Compound; System; Method; Remark; Minimum bond length from adsorbed-species scandium to surface aluminum [Å]; Minimum Sc-Sc bond length between adsorbate and surface [Å]; Minimum bond length from adsorbed-species nitrogen to surface scandium [Å]; Sc–C bond distance in the adsorbate [Å]; d_max(Sc-N) within the adsorbate [Å]; d_max(C-N) within the adsorbate [Å]
Sc(N(CH3)2)3 adsorbed on Al/Sc-terminated Al3Sc(111) precovered with 3.4 N(CH3)2 per nm²; 2.03 nm² surface supercell; rev-vdW-DF2; "the layer rearranges into a higher form than its reference, and a lower one may exist; an adsorbed state may be short-lived"; 2.85; 3.49; 2.25; 2.72; 2.27; 1.47